Computed values

- GeSc, slab model of the (001) surface, around 10 angstroms thick, outermost scandium swapped out for lutetium: GGA-PBEsol average distance from each atom to its closest neighbor 2.721 Å, thickness between the outermost atoms 7.808 Å, substituent–host NN distance in the slab 2.757 Å
- NO$_2$Ti$_6$ (#162), (11$\bar{2}$0) surface plane, thickness t = 5.1 Å: r²SCAN average distance from each atom to its closest neighbor 2.002 Å, film thickness measured between the outermost atomic centers 3.816 Å, closest atom–atom distance 1.955 Å